Calculated properties

At the r2SCAN molecular dynamics level, the recoil ejection of SiF from the surface of initially clean Si(100)-p(2×2) (asymmetric dimers) with 1.7 HF/nm² added (kick along the outward normal to the group SiF as a whole, which has 3 Si-Si bonds to the surface and whose Si lies 1.50 Å below the highest atom, 1.18 nm² cell at 0 K, one trajectory after a recoil of 8.453 eV) shows a PE gain (t = 101.8 fs) of 6.46 eV, a PE gain (t = 127.3 fs) of 6.63 eV and a PE gain (t = 157.3 fs) of 6.83 eV.
At the CCSD(T)//ωB97X-D3(BJ) level, the gas-phase dissociative ionization e⁻ + InMe2(iBu) → InMe(iBu)⁺ + CH3 + 2 e⁻ (remark: not checked against measurements) shows a thermochemical threshold Eth(0 K) of 8.30 eV.
According to HSE06-D3(BJ)//r2SCAN+rVV10 with a ωB97M-V cluster correction, the etch step (*O)2Si(OH)2 + H2O(g) → (*O)Si(OH)3 + *OH (H2O breaking the Si-O back bond, with a neighbouring group of the surface as the proton's relay; once the site has reacted with 1 H2O) on α-quartz SiO2(10-10) with 7.6 vicinal silanols per nm² (1.31 nm² cell) (remark: r2SCAN+rVV10 missed its lab check on barriers; a higher saddle may lie on the way) has an E(TS) − E(adsorbed reactants) of 1.79 eV, an E(TS) − E(separated reactants) of 1.20 eV and an activation energy of the reverse reaction of 1.14 eV.
At the r2SCAN on HSE06 geometries level, the Ga_i–Ca_Ga pair in beta-gallium oxide (C2/m, no. 12) (charge +1, spin 1/2, on the Ga site with 6 O at a mean 2.00 Å, about C1 symmetry, nucleus: Ga with 4 O at 1.86 to 1.93 Å and 1 Ga at 2.47 Å, part of the defect, 2.47 Å from the atom with the most spin) (remark: this charge is never the stable one) shows a ⁶⁹Ga quadrupole coupling constant of 22.8 MHz and a net spin within the atom's Voronoi cell of 0.171 electrons.
According to LAK on r2SCAN geometries, an O atom (of a hydroxyl; neighbours Zn at 1.91 Å (which has 4 O), Zn at 2.01 Å (4 O), Zn at 2.09 Å (5 O); H at 0.993 Å; 0.99 Å from the defect) at interstitial H (charge +1; as a hydroxyl; nearest metals Ga at 2.3 Å, Zn at 2.4 Å, Zn at 2.4 Å, Ga at 2.7 Å and Zn at 2.7 Å) in a-InGaZnO (In:Ga:Zn = 1:3:2) (remark: such values missed their lab check; a learned potential made the glass; the sign means little, as η is near 1) has a ¹⁷O C_Q of -4.26 MHz and an EFG asymmetry parameter η of 0.89.
At the PBE0-D3(BJ)/SMD//B3LYP-D4 level, Si–Si bond rupture on H₂O attack in aqueous medium (silicon represented by the cluster SiH2(SiH3)–SiH3) (2 further explicit waters, in pure water, direct path with no adduct) (remark: this method missed its lab check) shows a ΔG of the reactant complex vs. separated reactants (25 °C) of 23.2 kJ mol⁻¹, a Gibbs energy of the transition state relative to the separated reactants (Si-O forming, Si-Si breaking and H transfer, 25 °C) of 146.0 kJ mol⁻¹ and a Gibbs free energy of the product complex relative to the separated reactants at 25 °C of -26.2 kJ mol⁻¹.
At the ωB97M-V/SMD//B3LYP-D4 level, TS1 (aqueous Sn–O cleavage by HF2⁻, Sn(OH)3-OSn(OH)3 cluster model of SnO2) (6 further explicit waters, etchant at 1 mol/L, a path on which the metal first binds the new group; at this point: Sn-F forms and H transfer) shows a bond order (Wiberg) of the Sn–O linkage to the departing fragment of 0.39, a central Sn atomic charge (IAO) of 1.97 e, a q_IAO(leaving O) of -0.84 e and a WBI(Sn–F, forming) of 0.03.
According to r2SCAN+rVV10, one H2 molecule in amorphous GeSe2 (at one cell's lowest site, centred 3.45 Å from the nearest atom of the undisturbed glass, closest contact H to Se 3.25 Å, at rest) (remark: a learned potential made the glass) has a maximum guest harmonic frequency in the frozen-host approximation of 4320 cm⁻¹, a 2nd highest harmonic vibrational wavenumber of the guest in the rigid glass of 240 cm⁻¹, a 3rd highest harmonic frequency of the guest (host atoms fixed) of 230 cm⁻¹, a rigid-host harmonic frequency ω of guest mode 4 (in descending order of frequency) of 170 cm⁻¹ and a rigid-host harmonic frequency ω of guest mode 5 (in descending order of frequency) of 150 cm⁻¹.